PET-OMat-S (machine-learned potential) predicts that Na4AlGaF10 [C2/m] (+1.8% shear strain between [100] and [010]) has an energy relative to the unstrained structure of 0.225 meV atom⁻¹ and a shearing stress of 0.303 GPa.
DFT-r2SCAN predicts that zinc-blende CdTe [#216] (strained +1.5% in shear between [001] and [110]) has an energy relative to the unstrained structure of 0.513 meV atom⁻¹ and a shearing stress of 0.299 GPa.